[DFT-r2SCAN] Pd2Si (space group Fm-3m), Au_Pd defect, 1 in 16: lattice constant a = 5.709 Å, average nearest-neighbor distance at the 4-coordinate dopant site = 2.518 Å, atomic volume change ΔΩ/Ω0 = 1.010 %